First-principles data

RPBE gives the (111) surface of copper strained by +1.5% and held at 400 °C under a pressure of 100 Pa (remark: counted from water less hydrogen) an energy of adsorbed oxygen of 0.97 eV.
DFT-r2SCAN predicts that the holmium nickel bismuth antimonide Ho₂Ni₂Bi₃Sb (space group P4mm) has a ΔE_f of -0.6 eV atom⁻¹.
r2SCAN+rVV10 gives the copper niobium chloride CuNbCl₆ (space group Cm) a volume per atom of 24 Å3/atom.
HSE06, with the vacuum from r2SCAN+rVV10 predicts that the (10-14) face of mercury indium tantalum oxide Hg₂InTaO₆ (space group R-3) has a HSE06 ionisation potential (IP) of 7.04 eV and an electron affinity (EA) from the HSE06 hybrid functional of 4.47 eV.
Quantum ESPRESSO (PBE, equivalent core) gives the F–Si(O)(O)–O–Si–NH₂ dimer under +0.5% strain an O 1s BE shift of 0.13 eV and a Si 2p binding energy shift of the right atom of 1.70 eV.
HSE06+D3 predicts that ilmenite-type potassium metaantimonate has a calculated E_g^dir of 5.13 eV, a ρ_calc of 4.67 g/cm^3 and a decomposition energy (negative if stable) of 6 meV per atom.
the study of a defect (r2SCAN+rVV10, against HSE06's band edges, with one trapped carrier's self-interaction removed) predicts that Ca on La's site in LaBiCl6 (space group P-6) has a defect formation energy at mid-gap under the most favorable growth conditions of 0.40 eV.
Our DFT code (PBE) predicts that ClV⁺ in 3C-SiC has a zero-phonon line (ZPL) of 1.050 eV, a HR parameter S of 2.55 and a Stark dipole moment along z of -1.61 D.
Our DFT code (r2SCAN) gives Pd(100)|MgO|NiO|NiO at −1% strain an electron work function of 3.99 eV, an ordering energy of 127 meV, a stress–thickness product σ_f·t_f of -23.0 N/m and a separation work of 1.06 J m⁻².
DFT-PBE gives the (110) surface of CeRh3 (space group Pm-3m) a surface energy γ of 1.8 J m⁻².
PBEsol against the same mixture gives Pt₂In₃ intermetallic (space group P-3m1) (compare: mixture) an E(compound) − E(competing-phase mixture) in PBEsol of -6 meV per atom.
DFT-r2SCAN predicts that aluminium oxyfluoride (space group P2₁/c) has a bulk modulus B of 123 GPa.
r2SCAN+rVV10 gives thallium pyrovanadate (space group P-3m1) a ρ_calc of 7.45 g/cm^3, a decomposition energy (negative if stable) of -22 meV per atom and an E_coh per atom of 4.90 eV atom⁻¹. In the lab, Tl4V2O7 (phase not stated) shows a density of 8.21 g/cm³ (292 K).
HSE06+D3 gives bismuth oxide iodate (space group Pca2₁) a calculated energy gap of 3.7 eV. Experiment gives BiO(IO3) (Pca21) an optical gap of 3.13 eV (orthorhombic, powder, 298 K, indirect, UV-vis diffuse reflectance).
r2SCAN+D4 gives the (001) thorium nitride iodide surface (space group P4/nmm) an IP of 6.2 eV.
DFT-r2SCAN gives the yttrium zirconium aluminum germanide YZr₃AlGe₃ (space group Pmm2) a ΔE_f of -0.8 eV atom⁻¹.
DFT-r2SCAN gives the cerium tantalum carbide CeTaC₂ (space group Pnma) a ρ_calc of 10.01 g/cm^3, a decomposition energy (negative if stable) of -8 meV per atom, an E_coh per atom of 7.34 eV atom⁻¹ and a D(E_F) of 0.59 per eV per atom.
DFT-r2SCAN predicts that the (0001) surface of YMgGeI (space group P3m1) (remark: perhaps lowered by a distortion) has a surface energy γ of 0.1 J m⁻².
r2SCAN+rVV10 predicts that TlYTe4 (space group P4/nbm) has a magnetization M of 0.0 μ_B/atom.
band alignment in G0W0 (on r2SCAN's bands) predicts that the (001) surface of PtP2S6 (space group C2) has an E_vac − E_VBM (G0W0, lowest-energy surface) of 7.02 eV and a depth of the G0W0 quasiparticle conduction band edge below the vacuum level of 5.07 eV.
DFT-r2SCAN gives Er₂Pt intermetallic (space group Pnma) a ΔE_f of -1.1 eV atom⁻¹.
DFT-r2SCAN predicts that TaPtSn intermetallic (space group F-43m) has a magnetization M of 0.3 μ_B/atom.
DD-RSH-CAM with spin-orbit coupling predicts that LiAlGeSe4 (space group I222) has a calculated difference between the lowest direct and fundamental band gaps (E_dir − E_g) in DD-RSH-CAM of 0.20 eV.
DFT-r2SCAN predicts that LuIrIn intermetallic (space group Pnma) has a volume per atom of 20 Å3/atom.
DFT-r2SCAN gives the strontium nickel silicide SrNiSi₂ (space group Cmcm) a volume per atom of 18 Å3/atom.
DFT-r2SCAN gives Lu5ScGa10O24 (space group I-4c2) a ΔE_f of -2.8 eV atom⁻¹.
DFT-PBE gives YRh3C (space group Pm-3m) a magnetization M of 0.0 μ_B/atom.
DFT-r2SCAN gives In₄TiGe₃O₁₄ (space group R-3m) a magnetization M of 0.0 μ_B/atom.
VASP (PBE) predicts that In4P3As on Ga3InAs3Sb at −1.5% strain, cation first (remark: positive if it keeps its carrier in the second material) has a VBO of 0.471 eV and a ΔE_c of 0.298 eV.
DFT-HSE06 predicts that the cadmium beryllium telluride Cd₃BeTe₄ (space group P-4m2) has a calculated energy gap of 1.9 eV.
r2SCAN+U predicts that the barium copper iron oxide Ba₂CuFeO₅ (space group P4/mmm) has a magnetization M of 0.0 μ_B/atom.
DFT-r2SCAN predicts that the (10-11) surface of ZnIn2Al2O7 (space group R3m) (remark: may be polar) has a surface energy γ of 1.3 J m⁻².